Computed values

rev-vdW-DF2 run on the reaction CCCCHO* → CCCCO* + H* on Ru(10-11) finished: C-H separation at the saddle point for the dissociating bond = 1.46 Å, imaginary frequency of the transition state (magnitude, rigid slab) = 498 cm-1, net Bader charge of the adsorbate at the transition state = -1.12 e, ZPE correction to the forward barrier = -0.16 eV